Simulation summary

hydrolytic cleavage of the silicon–oxygen bond of the SiO2 model compound Si(OH)2F-OSiH3 by H2O in an aqueous medium, 1 further explicit water, in pure water, associative path / ωB97M-V/SMD//B3LYP-D4 (remark: this method missed its lab check; a structure keeps a stray imaginary mode) / electronic energy of the adduct intermediate IM2 with respect to the separated reactants: -1.8 kJ/mol